compound	space group	theory	absorption of a small sphere in water (400 to 700 nm) [μm²/μm³]	absorption of a small sphere in water (700 to 1350 nm) [μm²/μm³]
Al2Ga2ScLa	P-3m1	r²SCAN	15	4.4